GaPO$_{4}$ [I-4] by r2SCAN+rVV10 => net moment 0.00 μB per atom
Ga$_{2}$InSe$_{3}$ [C2/m] by r2SCAN+rVV10 => net moment 0.00 μB per atom
ReCuN$_{2}$ [P6$_{3}$/mmc] by r2SCAN => net moment 0.00 μB per atom
AlV$_{6}$Ge [Pm-3] by r2SCAN => net moment 0.30 μB per atom